Computed values

LAK on r2SCAN geometries run on amorphous form of InGaZnO4, In atom (neighbours O at 2.12, 2.13, 2.13, 2.16, 2.28 and 2.35 Å; nearest metal Zn at 2.95 Å; 5.66 Å from the defect) at an O vacancy holding one H (charge 0; as H on metal; the missing O was bonded to 1 Ga and 2 Zn; nearest metals Ga at 1.7 Å, Zn at 2.1 Å, In at 2.6 Å, Zn at 3.0 Å and Zn at 3.4 Å) (remark: not checked against measurements; a learned potential made the glass; the isotropic part lacks core polarization; this form is never the stable one in HSE06) finished: isotropic part of the ¹¹⁵In hyperfine tensor = 41.2 MHz, smallest-magnitude eigenvalue of the In-115 hyperfine matrix = 40.2 MHz, A_mid(¹¹⁵In) (hyperfine principal value of intermediate magnitude) = 41.0 MHz, strongest principal hyperfine coupling to the indium-115 nucleus = 42.5 MHz